According to PET-OMat-S (machine-learned potential), TaCr2Mn [F-43m] (+2.4% biaxial strain in the (111) plane) has a lowest optical phonon at the zone centre (negative if imaginary) of 208.8 cm⁻¹.
At the WC level, orthorhombic Ti3N [Cmmm] (remark: doubtful: it includes the strain energy of another functional's geometry) shows an energy of formation of -1.1 eV per atom.